crystal  case  functional  remark  C_Q (e²qQ/h) of ¹⁷O [MHz]
amorphous InGaZnO4  O atom (bonded to 3 Ga; 2.70 Å from the defect) at interstitial H (charge -1; as a hydroxyl; nearest metals Zn at 2.2 Å, Ga at 2.2 Å, Ga at 2.6 Å, Zn at 2.8 Å and In at 3.1 Å)  HSE06 on r2SCAN geometries  such values missed their lab check; a learned potential made the glass; metals trap two of the electrons, and in HSE06 such forms are almost never as stable as charge +1; includes a lasting rearrangement of the glass  5.68